CaAgF3 [No. 161], neutral copper in an interstitial position, 30 atoms per supercell / r2SCAN meta-GGA / largest host-atom relaxation distance: 0.879 angstrom
SrAg2GeS4 [I222], (001) surface, 3.8 Å film / HISS+SOC / electron affinity (EA): 3.19 eV